Calculated properties

According to PBE, orthorhombic Y₂Pt₈GaAl (space group Cmmm) (on the lattice of Y2Ni8GaAl) has a density of states within about 0.4 eV of the Fermi level of 0.318 states/eV per atom.
According to GW (G0W0 from PBE), orthorhombic ordered Sc₀.₇₅In₀.₂₅N (space group Cmmm) (-1% uniaxial strain along [001]) has a computed band gap of 1.71 eV.